compound	symmetry	case	experimental value	functional	remark	result
CdTe	P42/mnm	-	CdTe (F-43m): refractive index = 2.7 (at 3000 nm); CdTe (zincblende, F-43m): electronic permittivity = 7.1 (300 K)	SOGGA11	-	mean electronic relative permittivity 6.031; long-wavelength refractive index (mean over directions) 2.456
Cs2Au2HfSe3S	P1	on the lattice of Cs2Ag2HfSe3S	-	GGA-PBEsol	doubtful	mean electronic relative permittivity 6.299; long-wavelength refractive index (mean over directions) 2.510
tetragonal K2NaO8V	I-42m, no. 121	-	-	AM05	doubtful	mean electronic relative permittivity 3.018; long-wavelength refractive index (mean over directions) 1.737
tetragonal FrNbSe4Tl2	I-42m, no. 121	-	-	r2SCAN+D3(BJ)-ATM	-	mean electronic relative permittivity 5.800; long-wavelength refractive index (mean over directions) 2.408; birefringence (extraordinary less ordinary index) -0.383
monoclinic HgS3SnTe2Zn3	Cm, no. 8	-	-	GGA-PBEsol	doubtful	mean electronic relative permittivity 10.22; long-wavelength refractive index (mean over directions) 3.197
triclinic O12PbSn7	P1, no. 1	-	-	GGA-PBEsol	doubtful	mean electronic relative permittivity 8.772; long-wavelength refractive index (mean over directions) 2.962
orthorhombic Br3IRb4	Cmmm, no. 65	-	-	r²SCAN	-	mean electronic relative permittivity 2.472; long-wavelength refractive index (mean over directions) 1.572
Zn2Cd2STe3	C2	-	-	GGA-PBEsol	doubtful	mean electronic relative permittivity 8.570; long-wavelength refractive index (mean over directions) 2.927
trigonal CaO9Sr3Ta2	P-3m1, no. 164	-	-	r²SCAN	-	mean electronic relative permittivity 3.959; long-wavelength refractive index (mean over directions) 1.990; birefringence (extraordinary less ordinary index) -0.043
orthorhombic As3Mg2P	Cmc21, no. 36	-	-	GGA-PBEsol	doubtful	mean electronic relative permittivity 12.34; long-wavelength refractive index (mean over directions) 3.512
trigonal CaCu2Se2	P-3m1, no. 164	-	-	GAM	doubtful	mean electronic relative permittivity 8.344; long-wavelength refractive index (mean over directions) 2.889
rhombohedral LuOPZn	R-3m, no. 166	-	-	GGA-PBEsol	doubtful	mean electronic relative permittivity 8.851; mean lattice thermal conductivity at 300 K 6.049 W/(m K); lattice thermal conductivity across the c axis at 300 K 6.989 W/(m K); lattice thermal conductivity along the c axis at 300 K 4.169 W/(m K); mean lattice thermal conductivity at 300 K with a single isotope of each element 6.159 W/(m K); long-wavelength refractive index (mean over directions) 2.975